Computed values

BEEF-vdW run on Au2SnBi (space group P-6m2) finished: density of electronic states g(E) within roughly 0.4 eV on either side of the Fermi level = 0.408 states/eV per atom
HSE06 run on Mo3RuCo2Si3 (space group P3m1), Ga replacing Si (Ga_Si) (next to 3 Co, 3 Mo, 1 Ru and 3 Si), sublattice concentration 1/12 (remark: doubtful: the cells may differ in a second way, such as a distortion that only some of them made, so their differences needn't come from the stated change) finished: density of electronic states g(E) within roughly 0.4 eV on either side of the Fermi level = 0.315 states/eV per atom
r2SCAN run on Zr3TiN (space group R-3m), Hf substituting for Ti, 1 in 7 finished: density of electronic states g(E) within roughly 0.4 eV on either side of the Fermi level = 0.875 states/eV per atom
LDA run on SrCa8Pd6 (space group R-3), neutral Sr interstitial (Sr_i), calculated in a cell of 30 atoms finished: density of electronic states g(E) within roughly 0.4 eV on either side of the Fermi level = 0.455 states/eV per atom
TM run on IrIn5 (space group I4/mcm), neutral In vacancy (V_In) (9-fold site), calculated in a cell of 24 atoms finished: density of electronic states g(E) within roughly 0.4 eV on either side of the Fermi level = 0.386 states/eV per atom
rVV10 run on ordered WVS2.5Te1.5 (space group P3m1), neutral Te vacancy (Vac_Te) (site 2 of 3), calculated in a cell of 36 atoms finished: density of electronic states g(E) within roughly 0.4 eV on either side of the Fermi level = 0.396 states/eV per atom, spin polarization P close to the Fermi level = -21.43 %, M_tot per cell = 4.776 μB, largest local magnetic moment (spin contribution) = 0.815 μB
r²SCAN+rVV10 run on YRuP (space group P-62m), Ni substituting for Ru, 1 in 9 finished: density of electronic states g(E) within roughly 0.4 eV on either side of the Fermi level = 0.354 states/eV per atom
r2SCAN run on T′-phase lanthanum cuprate, Ge replacing O (Ge_O) (6-fold site), sublattice concentration 1/20 finished: density of electronic states g(E) within roughly 0.4 eV on either side of the Fermi level = 0.142 states/eV per atom
HISS run on Ca2Ag3AlSn4 (space group P-4m2), neutral Ag vacancy (V_Ag) (5-fold site), calculated in a cell of 30 atoms finished: density of electronic states g(E) within roughly 0.4 eV on either side of the Fermi level = 0.214 states/eV per atom
TM run on GaAl5 (space group P-3m1), neutral Ga on the Al site (Ga_Al) (site 1 of 3), calculated in a cell of 24 atoms finished: density of electronic states g(E) within roughly 0.4 eV on either side of the Fermi level = 0.407 states/eV per atom
mBEEF run on Cu3Sn (space group P63/mmc), Be replacing Sn (Be_Sn), sublattice concentration 1/6 finished: density of electronic states g(E) within roughly 0.4 eV on either side of the Fermi level = 0.279 states/eV per atom
HSE12 run on RuAg2Zn5 (space group Fmmm) (remark: doubtful) finished: density of electronic states g(E) within roughly 0.4 eV on either side of the Fermi level = 0.247 states/eV per atom
r²SCAN+rVV10 run on NbMoS2Se2 (space group P3m1), I replacing Se (I_Se) (next to 3 Nb), sublattice concentration 1/8 finished: density of electronic states g(E) within roughly 0.4 eV on either side of the Fermi level = 0.272 states/eV per atom
r2SCAN run on pyrite-type iridium disulfide finished: density of electronic states g(E) within roughly 0.4 eV on either side of the Fermi level = 0.654 states/eV per atom
HSE12s run on PtAg3 (space group Pm-3m) finished: density of electronic states g(E) within roughly 0.4 eV on either side of the Fermi level = 0.222 states/eV per atom
HSE06 run on Ca3Pt6PdB2 (space group C2/m), neutral Ca vacancy (V_Ca) (20-fold site), calculated in a cell of 36 atoms finished: density of electronic states g(E) within roughly 0.4 eV on either side of the Fermi level = 0.250 states/eV per atom